Calculated properties

| Crystal | Space group | System | Functional | Remark | Result |
|---|---|---|---|---|---|
| clean Mo(110) | - | reaction Hf(MeCp)2Me(OMe) → Hf(MeCp)2(OMe)* + Me* (Hf(MeCp)2Me(OMe) = methoxo(methyl)bis(methylcyclopentadienyl)hafnium), in-plane cell area 1.12 nm², pressure of the gas 10 Pa | transition-state theory on r2SCAN+rVV10 | this method missed its lab check on sticking probabilities; with estimated vibrations | log10 of the reverse rate constant in s⁻¹ at 250 °C -4.2; log10 of the reactive sticking probability at 250 °C 0.0 |
| clean W(110) | - | Mo(CO)6 adsorbed on a full inhibitor layer of 1-hexyne (bound by BuCCH → C6H9* + ½ H2; 5.4 per nm²), in-plane cell area 1.48 nm², pressure of the gas 10 Pa | transition-state theory on rev-vdW-DF2//r2SCAN+rVV10 | not checked against measurements; with estimated vibrations | log10(θ) at adsorption-desorption equilibrium for the intact molecule, 250 °C, reactions ignored -10.1 |
| Cu | Fm-3m | Al_Cu-N_i pair, 108-site supercell, pair separation 4.05 Å, 1 common host neighbor, N coordinated by 6 Cu | r2SCAN | not checked against measurements | binding energy Eb (positive values indicate an attractive interaction) 0.015 eV |
| CH₂CHCH₂* → CH₂CH* + CH₂* on Si-terminated PtSi(011) (lattice parameters b < a < c) | - | - | r2SCAN+rVV10//rev-vdW-DF2 | not checked against measurements | energy of reaction with all species adsorbed separately 0.88 eV |
| Ge | Fd-3m | Pb substituting for Ge at the (111) coherent twin boundary, defect charge of 0 | HSE06 on r2SCAN geometries (VASP) | not checked against measurements | segregation energy at the site closest to the fault plane (negative = bound) -0.043 eV |
| amorphous SiO₂ surface with an OH density of 4.1 nm⁻² | - | reaction O-H* + RuCpEt(CO)2 → O-Ru(C5H5)(CO)2* + C2H6 (RuCpEt(CO)2 = dicarbonyl(cyclopentadienyl)(ethyl)ruthenium), in-plane cell area 1.45 nm², pressure of the gas 10 Pa | transition-state theory on ωB97M-V//r2SCAN+rVV10 | r2SCAN+rVV10 missed its lab check on sticking probabilities; an approximate top, which may be no true saddle; one patch of a glass that a learned potential made; the slab has a lower form | log10(net TOF / s⁻¹) at 150 °C, without competing reactions -1.5; log10(net TOF / s⁻¹) at 250 °C, without competing reactions -1.4; log10(net TOF / s⁻¹) at 350 °C, without competing reactions -1.4; log10(net TOF / s⁻¹) at 450 °C, without competing reactions -1.3 |
| β-Si₃N₄(0001) slab capped with 6.0 OH/nm² and 6.0 NH/nm² | - | etch step (*N)2SiF2 + H2O(g) → (*N)SiF2(OH) + *NH (H2O breaking the Si-N back bond; once the site has reacted with 1 HF; the site also has a dative bond to *NH2), cell area 1.50 nm² | r2SCAN+rVV10 | not checked against measurements; other bonds change too; the surface is metastable, as it has a lower form | energy change on forming the product from the separated reactants at the most favourable site identified -1.52 eV |
| Sn-doped polar orthorhombic HfO₂ (Pca2₁) with Sn on 3.12% of cation sites | - | 0 GPa, one Hf₃₁SnO₆₄ quasirandom supercell, spatially uniform +P to −P switching, tetragonal pathway | HSE06 on r2SCAN+rVV10 geometries | not checked against measurements | transition-state energy for polarization switching, relative to the initial polar state 77.1 meV per formula unit |
| anatase TiO2 with 1 Ca for Ti and 2 Ta for Ti in 8 formula units | - | lowest arrangement found, stress-free, space group P1 | r2SCAN+rVV10 | not checked against measurements | shortest lattice parameter 3.781 Å; median cell edge length 3.857 Å; largest lattice constant 10.257 Å; formula-unit volume 37.39 Å^3; maximum atomic displacement from ideal positions 0.69 Å |
| gas-phase dissociative ionization e⁻ + HfMe4 → HfMe3⁺ + CH3 + 2 e⁻ | - | - | r2SCAN-D4//ωB97X-D3(BJ) | not checked against measurements | thermodynamic threshold (T = 0 K) 9.50 eV |
| an isolated pair of neutral Y and Ag atoms | - | lowest electronic state found, relative to the separate atoms | scalar-relativistic ωB97M-V | not checked against measurements | interaction energy at a separation of 0.7 Å 912.4 eV; interaction energy at a separation of 0.8 Å 546.6 eV; interaction energy at a separation of 0.9 Å 327.9 eV; interaction energy at a separation of 1 Å 201.6 eV; interaction energy at a separation of 1.1 Å 127.2 eV; interaction energy at a separation of 1.2 Å 81.95 eV |
| Mg and W co-doped wurtzite GaN (6.25% and 2.08% of cation sites, respectively) | - | relaxed lattice parameters and positions (zero stress), one Ga₄₄Mg₃WN₄₈ SQS, no configurational averaging | r2SCAN+rVV10 | not checked against measurements | open-circuit LA velocity along c, vL^D 7.84 km s⁻¹ |